DFT results

crystal	space group	system	method	result
G-phase MnAl12	-	Cd dopant on an Al site (Cd_Al), substituted fraction x = 1/24	OFR2	DOS within ~0.4 eV of EF 0.322 states/eV per atom
Ta3V2N5	P-6m2	neutral Ta vacancy (site 1 of 2), 40-atom cell	GGA-PBEsol	DOS within ~0.4 eV of EF 0.233 states/eV per atom
ThCo9Si2	I41/amd, no. 141	-	HSEsol	DOS within ~0.4 eV of EF 0.420 states/eV per atom; spin polarization near EF -17.77 %; maximum local spin moment 1.718 Bohr magnetons
A15 V3Ge	Pm-3n, no. 223	Rh dopant on a vanadium site (Rh_V), substituted fraction x = 1/24	GGA-PBEsol	DOS within ~0.4 eV of EF 1.106 states/eV per atom
Nb3Au	Pm-3n, no. 223	-	DFT-LDA	DOS within ~0.4 eV of EF 1.135 states/eV per atom
Zr3Nb2MoN6	P-6m2, no. 187	-	HSE	DOS within ~0.4 eV of EF 0.332 states/eV per atom
Y4Zn3Al	R-3m	-	TM	DOS within ~0.4 eV of EF 0.760 states/eV per atom
Pt13Ag3	Amm2	Zn substituting for Ag (next to 1 Ag and 11 Pt), 1 in 6	GGA-PBEsol	DOS within ~0.4 eV of EF 1.157 states/eV per atom
Rh2AgGa2	P4/mbm, no. 127	neutral Ga vacancy (V_Ga), cell size N_atoms = 30	r²SCAN+SOC	DOS within ~0.4 eV of EF 0.421 states/eV per atom
PtPdTe3S	-	sheet	HSE	DOS within ~0.4 eV of EF 0.387 states/eV per atom
La2Rh3ZnP4	P-4m2	In substituting for Zn, 1 in 4	HSE	DOS within ~0.4 eV of EF 0.256 states/eV per atom
Mg3Y3PtPd2	P31m	Zn substituting for Mg, 1 in 9	HSE	DOS within ~0.4 eV of EF 0.591 states/eV per atom
Ti2V2CN3	R-3m	P substituting for N (next to 6 V), 1 in 12	GGA-PBEsol	DOS within ~0.4 eV of EF 0.437 states/eV per atom; spin polarization near EF 7.63 %; net spin magnetization integrated over the cell 1.582 Bohr magnetons; maximum local spin moment 0.603 Bohr magnetons
Mo3SnS4Se4	P3m1, no. 156	P dopant on a S site (P_S) (site 2 of 4), substituted fraction x = 1/12	r²SCAN+rVV10	DOS within ~0.4 eV of EF 0.188 states/eV per atom
YScPt4Al2	P-6m2, no. 187	Sn dopant on an Al site (Sn_Al), substituted fraction x = 1/8	r²SCAN+rVV10	DOS within ~0.4 eV of EF 0.475 states/eV per atom
ThSi2-type yttrium disilicide	-	Ag dopant on a Si site (Ag_Si), with 25% silver	HSE	DOS within ~0.4 eV of EF 0.268 states/eV per atom
BaPd3Ga2	P6/mmm, no. 191	Zn dopant on a Pd site (Zn_Pd), substituted fraction x = 1/18	r²SCAN+SOC	DOS within ~0.4 eV of EF 0.374 states/eV per atom
Al5As4Sb	C2/m, no. 12	-	r²SCAN-L	DOS within ~0.4 eV of EF 0.325 states/eV per atom
RuCoRh	Pmm2	-	optPBE-vdW	DOS within ~0.4 eV of EF 1.352 states/eV per atom; spin polarization near EF -8.83 %; maximum local spin moment 1.233 Bohr magnetons
Au4Sn	I4/m, no. 87	-	r²SCAN	DOS within ~0.4 eV of EF 0.303 states/eV per atom
rock-salt HfC	Fm-3m	-	GGA-PBEsol	DOS within ~0.4 eV of EF 0.135 states/eV per atom
Nb2Rh9Zn	P4/mmm, no. 123	-	HSE03	DOS within ~0.4 eV of EF 0.577 states/eV per atom
BaPtIn5	P4/mmm	neutral Pt-on-In antisite (3-fold site), 28-atom cell	GGA-PBEsol	DOS within ~0.4 eV of EF 0.417 states/eV per atom
MgHf3Pd4	P4/mmm, no. 123	neutral Hf vacancy (V_Hf) (site 3 of 3), cell size N_atoms = 32	DFT-LDA	DOS within ~0.4 eV of EF 0.735 states/eV per atom